First-principles data

Task: estimate the r²SCAN+D3(BJ) result for the (100) surface of Y2Cu2O5 [C2/m] (22.9 Å film).
Answer: surface formation energy 1.01 J m-2